- polar orthorhombic HfO2 (#29), Y–H defect pair (Y_{Hf}–H_{i}), lowest-energy configuration for each charge state: r2SCAN meta-GGA (remark: the supercell may bias an open shell's anisotropy; not checked against measurements) lowest principal value of the elastic dipole tensor for q = +1, EF = E_VBM (positive = expansive) 8.2 eV, second-largest principal value of the elastic dipole tensor Pij at q = +1 with the Fermi level at the valence band edge (positive sign for expansion) 14.2 eV, largest elastic dipole eigenvalue at charge +1, Fermi energy at the valence-band maximum (positive if the lattice expands) 14.5 eV